| Crystal | Space group | Case | Functional | Result |
|---|---|---|---|---|
| BaCdF2Cl2 | R-3m | - | PET-MAD-S 1.6+D3(BJ) (machine-learned potential) | lowest zone-center optical phonon frequency (negative if imaginary) -134.9 1/cm |
| tetragonal Ti-Mo compound TiMo | No. 123 | on the lattice of TiAl | PBE | resistivity–mean free path product in the basal plane 5.006 10⁻¹⁶ Ω m²; (ρλ)_c 5.288 10⁻¹⁶ Ω m² |
| orthorhombic calcium vanadium oxide (CaVO$_3$) | No. 63 | - | PBEsol | maximum atom-resolved spin moment 0.989 μ_B |
| orthorhombic strontium vanadium gallium oxide (Sr$_2$VGaO$_5$) | No. 46 | - | PBE+U | net magnetization 0.00 μB per atom |